Calculated properties

a TiNb2Cu(110) slab in P4mm, #99 (4.6 Å thick layer) was studied in optB88-vdW, where its work function φ equals 4.06 eV. Within r2SCAN, a neutral Ni-on-Zn antisite (site 3 of 3) in Ni4AuZn3 in Pmma (32-atom cell) is found to have a mean outward relaxation of the nearest neighbours around the defect of -0.024 Å and a largest atomic shift in the host crystal of 0.068 Å. a ZrGe2O6(10-11) slab in P-31m, #162 (12.4 Å thick layer) was studied in MS0, where its electron affinity equals 3.52 eV. Ru3Pt2Ag in Cm was studied in PBEsol, where its bulk modulus B0 equals 266 GPa. Neutral interstitial tellurium in Cd3Hg3S5Te in P3m1, #156 (36-atom simulation cell) was studied in r2SCAN, where its calculated E_LUMO − E_HOMO equals 0.036 eV. A neutral Mn-on-Au antisite (site 1 of 4) in Mn2Au9Ag in P4/mmm (24-atom cell) was studied in PBEsol (remark: not the ground state), where its electronic DOS in a window of about ±0.4 eV centered on the Fermi energy equals 0.457 states/eV per atom, its degree of spin polarisation around EF equals -38.69 %, its net spin magnetisation per cell equals 21.99 μB and its largest local spin magnetic moment μ_spin equals 4.191 μB. lithium manganese silicate in Pmn21, #31 was studied in DD-RSH-CAM, where its calculated max. energy gap near EF equals 6.891 eV, its calculated E_LUMO − E_HOMO equals 6.891 eV and its largest local spin magnetic moment μ_spin equals 4.657 μB. Within r²SCAN+D3(BJ)+SOC, a neutral sulfur-on-selenium antisite (site 2 of 5) in a sheet of Hf2TaSSe5 (27-atom simulation cell) (remark: doubtful) is found to have an electronic DOS in a window of about ±0.4 eV centered on the Fermi energy of 0.370 states/eV per atom.